First-principles data

| Crystal | Symmetry | Case | Theory | Remark | Result |
|---|---|---|---|---|---|
| m-HfO2 | - | Mg_Hf-V_O complex, most favourable atomic arrangement for each defect charge | HSE06 | the supercell may bias an open shell's anisotropy; a doubtful electronic state; its two charges lie on unlike sites or axes; not checked against measurements | defect level E(0/-1) − E_v, hydrostatic strain with ΔV/V₀ = -1.5% 4.477 eV; defect level E(0/-1) − E_v, hydrostatic strain with ΔV/V₀ = +1.5% 4.451 eV; Fermi level above E_V at which the stable charge state changes between 0 and -1, with -2% biaxial strain in the (001) plane 4.545 eV; Fermi level above E_V at which the stable charge state changes between 0 and -1, with +2% biaxial strain in the (001) plane 4.434 eV; ε(0/-1) − E_VBM under [100] uniaxial stress at -1% strain 4.490 eV; ε(0/-1) − E_VBM under [100] uniaxial stress at +1% strain 4.424 eV |
| 2H-AlN | - | Pd_Al, most favourable atomic arrangement for each defect charge | HSE06 | not checked against measurements | defect level E(+1/0) − E_v, hydrostatic strain with ΔV/V₀ = -1.5% 1.190 eV; defect level E(+1/0) − E_v, hydrostatic strain with ΔV/V₀ = +1.5% 1.118 eV; Fermi level above E_V at which the stable charge state changes between +1 and 0, with -2% biaxial strain in the (001) plane 1.171 eV; Fermi level above E_V at which the stable charge state changes between +1 and 0, with +2% biaxial strain in the (001) plane 1.123 eV; thermodynamic transition level (+1/0) relative to the valence band maximum, uniaxial stress along [100] giving -1% strain, energetically preferred orientation 1.162 eV; thermodynamic transition level (+1/0) relative to the valence band maximum, uniaxial stress along [100] giving +1% strain, energetically preferred orientation 1.146 eV |
| diamond cubic Si | Fd-3m | Cu on Si's site, in its lowest form at each charge | HSE06 | the spin is unsure | defect level E(+1/0) − E_v, hydrostatic strain with ΔV/V₀ = -1.5% 0.155 eV; defect level E(+1/0) − E_v, hydrostatic strain with ΔV/V₀ = +1.5% 0.162 eV; thermodynamic transition level +1/0 above the valence band edge for -2% biaxial strain on (001), in the most stable defect orientation 0.163 eV; thermodynamic transition level (+1/0) relative to the valence band maximum, uniaxial stress along [110] giving -1% strain, energetically preferred orientation 0.052 eV |
| 3C-SiC | - | O_C-P_Si complex, most favourable atomic arrangement for each defect charge | HSE06 | the pair may not be bound; not checked against measurements | defect level E(+3/+2) − E_v, hydrostatic strain with ΔV/V₀ = -1.5% 0.328 eV; defect level E(+3/+2) − E_v, hydrostatic strain with ΔV/V₀ = +1.5% 0.281 eV; thermodynamic transition level +3/+2 above the valence band edge for -2% biaxial strain on (001), in the most stable defect orientation 0.257 eV; thermodynamic transition level +3/+2 above the valence band edge for +2% biaxial strain on (001), in the most stable defect orientation 0.116 eV; thermodynamic transition level (+3/+2) relative to the valence band maximum, uniaxial stress along [110] giving -1% strain, energetically preferred orientation 0.220 eV; thermodynamic transition level (+3/+2) relative to the valence band maximum, uniaxial stress along [110] giving +1% strain, energetically preferred orientation 0.230 eV |